Computed values

crystal, system, method, remark, number of ruptured substrate bonds in the final configuration
clean Pt(111), "one impact of a neutral 14.3 eV Xe atom, incident angle 45° (0° = normal), undeflected path 0.94 Å from one Pt and 1.90 Å from a second, both in the topmost layer, sample at 0 K", r2SCAN molecular dynamics, "not checked against measurements; one trajectory, not a mean", 0.00
clean Cu(111), "one impact of a neutral 25 eV Ar atom, incident along the normal, on a line that passes 0.71 Å from Cu at the top and 1.90 Å from Cu at the top, slab at 0 K", r2SCAN molecular dynamics, "not checked against measurements; one trajectory, not a mean", 0.00
clean W(100), "one impact of a neutral 25 eV He atom, incident along the normal, on a line that passes 0.46 Å from W at the top and 1.80 Å from W 1.5 Å below the top, slab at 0 K", r2SCAN molecular dynamics, "not checked against measurements; one trajectory, not a mean", 0.00
"GaN(0001), with three Cl for every four top Ga atoms", "one impact of a neutral 25 eV Ne atom, incident along the normal, on a line that passes 1.42 Å from Cl 1.8 Å above the top and 0.16 Å from Ga 0.1 Å below the top, slab at 0 K", r2SCAN molecular dynamics, "not checked against measurements; one trajectory, not a mean", 0.00
graphite cut parallel to the (0001) plane, "one impact of a neutral 42 eV Ar atom, incident along the normal, on a line that passes 0.70 Å from C at the top and 0.72 Å from C at the top, slab at 0 K", r2SCAN molecular dynamics, "not checked against measurements; one trajectory, not a mean", 0.00
"Cl/Si(100)-(2×1) (two Cl per dimer, one on each atom)", "one impact of a neutral 25 eV H atom, incident along the normal, on a line that passes 1.91 Å from Si 1.2 Å below the top and 0.14 Å from Si 2.5 Å below the top, slab at 0 K", r2SCAN molecular dynamics, "not checked against measurements; the pseudopotentials make the closest collision's repulsion too low; one trajectory, not a mean", 0.00
pristine monoclinic HfO2(-111), "one impact of a neutral 75 eV Ar atom, incident along the normal, aimed at a point 0.1 Å from the highest Hf atom, on a line that passes 1.69 Å from O at the top and 0.10 Å from Hf 0.9 Å below the top, slab at 0 K", r2SCAN molecular dynamics, "not checked against measurements; the pseudopotentials make the closest collision's repulsion too high; one trajectory, not a mean", 0.00